Simulation summary

Cs3MnH5 (space group I4/mcm) by DFT (r2SCAN) => root-mean-square displacement of Cs along one axis at 298 K 0.182 Å, root-mean-square displacement of Mn along one axis at 298 K 0.157 Å, root-mean-square displacement of H along one axis at 298 K 0.248 Å
MgCdTe2 (space group I-42d) by r2SCAN+rVV10 => root-mean-square displacement of Mg along one axis at 298 K 0.143 Å, root-mean-square displacement of Cd along one axis at 298 K 0.152 Å, root-mean-square displacement of Te along one axis at 298 K 0.131 Å
Sb2Si3O9 (space group P63/m) by r2SCAN+rVV10 => root-mean-square displacement of Sb along one axis at 298 K 0.080 Å, root-mean-square displacement of Si along one axis at 298 K 0.074 Å, root-mean-square displacement of O along one axis at 298 K 0.108 Å
trigonal As2Hg2KRb (space group P-3m1) by r2SCAN+rVV10 => root-mean-square displacement of Rb along one axis at 298 K 0.144 Å, root-mean-square displacement of K along one axis at 298 K 0.144 Å, root-mean-square displacement of Hg along one axis at 298 K 0.126 Å, root-mean-square displacement of As along one axis at 298 K 0.135 Å
hexagonal La5Sn3 (space group P63/mcm) by DFT (r2SCAN) => root-mean-square displacement of La along one axis at 298 K 0.113 Å, root-mean-square displacement of Sn along one axis at 298 K 0.104 Å
tetragonal CdCl2F2Rb2 (space group I4/mmm) by r2SCAN+rVV10 => root-mean-square displacement of Rb along one axis at 298 K 0.134 Å, root-mean-square displacement of Cd along one axis at 298 K 0.103 Å, root-mean-square displacement of Cl along one axis at 298 K 0.136 Å, root-mean-square displacement of F along one axis at 298 K 0.142 Å
CrN (space group P63/mmc) by DFT (r2SCAN) => root-mean-square displacement of Cr along one axis at 298 K 0.050 Å, root-mean-square displacement of N along one axis at 298 K 0.056 Å
triclinic MgMo2O10P2 (space group P-1) by r2SCAN+U => root-mean-square displacement of Mg along one axis at 298 K 0.078 Å, root-mean-square displacement of Mo along one axis at 298 K 0.061 Å, root-mean-square displacement of P along one axis at 298 K 0.062 Å, root-mean-square displacement of O along one axis at 298 K 0.087 Å
rhombohedral BiGdO3 (space group R-3) by DFT (r2SCAN) => root-mean-square displacement of Gd along one axis at 298 K 0.080 Å, root-mean-square displacement of Bi along one axis at 298 K 0.088 Å, root-mean-square displacement of O along one axis at 298 K 0.104 Å
ZnPd2PtO6 (space group Cmmm) by DFT (r2SCAN) => root-mean-square displacement of Zn along one axis at 298 K 0.096 Å, root-mean-square displacement of Pd along one axis at 298 K 0.054 Å, root-mean-square displacement of Pt along one axis at 298 K 0.055 Å, root-mean-square displacement of O along one axis at 298 K 0.071 Å
rhombohedral AlCr3Se8Zn2 (space group R-3m) by DFT (r2SCAN) => root-mean-square displacement of Zn along one axis at 298 K 0.096 Å, root-mean-square displacement of Al along one axis at 298 K 0.093 Å, root-mean-square displacement of Cr along one axis at 298 K 0.079 Å, root-mean-square displacement of Se along one axis at 298 K 0.081 Å
orthorhombic CaO2Zn (space group Pnma) by DFT (r2SCAN) => root-mean-square displacement of Ca along one axis at 298 K 0.076 Å, root-mean-square displacement of Zn along one axis at 298 K 0.085 Å, root-mean-square displacement of O along one axis at 298 K 0.083 Å
rhombohedral CdO24P6Zr4 (space group R-3) by DFT (r2SCAN) => root-mean-square displacement of Cd along one axis at 298 K 0.114 Å, root-mean-square displacement of Zr along one axis at 298 K 0.070 Å, root-mean-square displacement of P along one axis at 298 K 0.075 Å, root-mean-square displacement of O along one axis at 298 K 0.113 Å
monoclinic O6PtRuSr2 (space group C2/m) by DFT (r2SCAN) => root-mean-square displacement of Sr along one axis at 298 K 0.086 Å, root-mean-square displacement of Pt along one axis at 298 K 0.061 Å, root-mean-square displacement of Ru along one axis at 298 K 0.061 Å, root-mean-square displacement of O along one axis at 298 K 0.088 Å
orthorhombic B4HoW (space group Pbam) by DFT (r2SCAN) => root-mean-square displacement of Ho along one axis at 298 K 0.052 Å, root-mean-square displacement of W along one axis at 298 K 0.041 Å, root-mean-square displacement of B along one axis at 298 K 0.060 Å
orthorhombic Cr3Cu2HfS8 (space group Pmna) by DFT (r2SCAN) => root-mean-square displacement of Cu along one axis at 298 K 0.094 Å, root-mean-square displacement of Cr along one axis at 298 K 0.078 Å, root-mean-square displacement of Hf along one axis at 298 K 0.090 Å, root-mean-square displacement of S along one axis at 298 K 0.081 Å
monoclinic Cr3FO12Sr5 (space group P21) by r2SCAN+U => root-mean-square displacement of Sr along one axis at 298 K 0.098 Å, root-mean-square displacement of Cr along one axis at 298 K 0.083 Å, root-mean-square displacement of O along one axis at 298 K 0.125 Å, root-mean-square displacement of F along one axis at 298 K 0.156 Å
trigonal Ca4O9Ta2 (space group P-3c1) by DFT (r2SCAN) => root-mean-square displacement of Ca along one axis at 298 K 0.079 Å, root-mean-square displacement of Ta along one axis at 298 K 0.063 Å, root-mean-square displacement of O along one axis at 298 K 0.083 Å
monoclinic NaO8S2Tm (space group P21/m) by DFT (r2SCAN) => root-mean-square displacement of Na along one axis at 298 K 0.145 Å, root-mean-square displacement of Tm along one axis at 298 K 0.085 Å, root-mean-square displacement of S along one axis at 298 K 0.087 Å, root-mean-square displacement of O along one axis at 298 K 0.115 Å
O'-form O5P2 by r2SCAN+rVV10 => root-mean-square displacement of P along one axis at 298 K 0.073 Å, root-mean-square displacement of O along one axis at 298 K 0.095 Å
Y2Ag2SeS3 (space group Cm) by DFT (r2SCAN) => root-mean-square displacement of Ag along one axis at 298 K 0.151 Å, root-mean-square displacement of Y along one axis at 298 K 0.094 Å, root-mean-square displacement of Se along one axis at 298 K 0.098 Å, root-mean-square displacement of S along one axis at 298 K 0.098 Å
tetragonal Al5CoSc (space group P4/mmm) by DFT (r2SCAN) => root-mean-square displacement of Sc along one axis at 298 K 0.065 Å, root-mean-square displacement of Co along one axis at 298 K 0.063 Å, root-mean-square displacement of Al along one axis at 298 K 0.077 Å
monoclinic O4TiV (space group Cm) by r2SCAN+U => root-mean-square displacement of Ti along one axis at 298 K 0.065 Å, root-mean-square displacement of V along one axis at 298 K 0.063 Å, root-mean-square displacement of O along one axis at 298 K 0.081 Å
Zr9V4S (space group Cmcm) by DFT (r2SCAN) => root-mean-square displacement of Zr along one axis at 298 K 0.097 Å, root-mean-square displacement of V along one axis at 298 K 0.092 Å, root-mean-square displacement of S along one axis at 298 K 0.092 Å